Simulation summary

silanol-terminated SiO2 (α-cristobalite, (101) face) with 4.9 single ≡Si–OH sites per nm², C atom (in C6H6N; bonded to N and 2 C) of the adsorbed product of the step OH* + aniline → NHPh* + H2O, surface concentration Γ = 0.61 nm⁻²
functional: HSE06 ΔSCF on r²SCAN+rVV10 geometries
remark: not checked against measurements; the product may have lower forms
C 1s binding energy minus that of C attached to N and 2 C in gas-phase C₆H₅NH₂: 0.11 eV

Mo(110) surface with a 1/2 ML (2×1) oxygen overlayer in threefold sites, C atom (in C2H6Al; bonded to 3 H and Al; one of 2 alike) of reacted AlMe3 (split into C2H6Al (on O) and CH3 (on Mo)), surface concentration Γ = 0.89 nm⁻²
functional: RPBE ΔSCF on r²SCAN+rVV10 geometries
remark: not checked against measurements; other products may be lower
C 1s core-level shift with respect to C bound to 3 H and Al in gaseous TMA, after addition of the adsorbate-free surface work function: -1.18 eV

clean monoclinic HfO2(001) surface, C atom (bonded to O and 2 C, and to O of the surface) of intact adsorbed acetylacetone (enol), surface concentration Γ = 0.95 nm⁻²
functional: PBEsol ΔSCF on r²SCAN+rVV10 geometries
remark: not checked against measurements; the surface is metastable, as it has a lower form; at best metastable, as a reacted form is lower; a bond of the surface opens
C 1s binding energy shift vs. gas-phase acetylacetone (reference C bonded to O and 2 C, bond lengths to non-H atoms 1.25, 1.43 and 1.50 Å): 0.74 eV

Si(100)-(2×1) with two F atoms per dimer, one at each end, C atom (in C2H5; bonded to 2 H and C, and to Si of the surface) of reacted GaEt3 (split into C4H10FGa (with F from the slab, with no bond to the surface) and C2H5 (on Si)), surface concentration Γ = 0.85 nm⁻²
functional: r²SCAN ΔSCF on r²SCAN+rVV10 geometries
remark: not checked against measurements; other products may be lower
core-level C 1s binding-energy shift (relative to C bonded to 2 H, C and Ga in gaseous GaEt3): 0.56 eV
initial-state part of the C 1s shift (relative to C bonded to 2 H, C and Ga in gaseous GaEt3): 2.20 eV
final-state (screening) part of the C 1s shift (relative to C bonded to 2 H, C and Ga in gaseous GaEt3): -1.64 eV

p(2×2)-O/Ir(111) (0.25 ML, fcc hollow), C atom (bonded to 3 H and Al; one of 2 alike) of intact adsorbed AlMe2Cl, surface concentration Γ = 0.98 nm⁻²
functional: RPBE ΔSCF on r²SCAN+rVV10 geometries
remark: not checked against measurements; at best metastable, as a reacted form is lower
C 1s core-level shift with respect to C bound to 3 H and Al in gaseous dimethylaluminum chloride, after addition of the adsorbate-free surface work function: -1.78 eV

am-InGaZnO4 with a surface OH concentration of 6.9 per nm², C atom (in C2H6GaO; bonded to 2 H, C and Ga) of the adsorbed product of the step O-GaEt2* + H2O → O-GaEt(OH)* + C2H6 (earlier: GaEt3 binds at O-H and loses Et as C2H6), surface concentration Γ = 0.86 nm⁻²
functional: r²SCAN ΔSCF on r²SCAN+rVV10 geometries
remark: not checked against measurements; one small patch, and a learned potential made the glass; the surface is metastable, as it has a lower form; the product may have lower forms
core-level C 1s binding-energy shift (relative to C bonded to 2 H, C and Ga in gaseous GaEt3): -0.05 eV
initial-state part of the C 1s shift (relative to C bonded to 2 H, C and Ga in gaseous GaEt3): 0.74 eV
final-state (screening) part of the C 1s shift (relative to C bonded to 2 H, C and Ga in gaseous GaEt3): -0.79 eV

clean TiN(100) surface, C atom (bonded to 3 H and Ga, and to Ti of the surface) of intact adsorbed GaMe3, surface concentration Γ = 0.86 nm⁻²
functional: r²SCAN ΔSCF on r²SCAN+rVV10 geometries
remark: not checked against measurements; the hole is probably overscreened in this small cell
C 1s binding energy shift with respect to C bound to 3 H and one Ga in gaseous trimethylgallium after addition of the adsorbate-free substrate's work function: -2.26 eV
final-state (screening) part of the C 1s shift (relative to C bonded to 3 H and Ga in gaseous GaMe3, after adding the adsorbate-free surface's work function): -2.13 eV

adsorbate-free Al (111) facet, C atom (in CH3; bonded to 3 H, and to Al of the surface) of reacted GaMe3 (split into C2H6Ga (on Al) and CH3 (on Al)), surface concentration Γ = 0.91 nm⁻²
functional: RPBE ΔSCF on r²SCAN+rVV10 geometries
remark: not checked against measurements; other products may be lower
C 1s binding energy shift with respect to C bound to 3 H and one Ga in gaseous trimethylgallium after addition of the adsorbate-free substrate's work function: -2.47 eV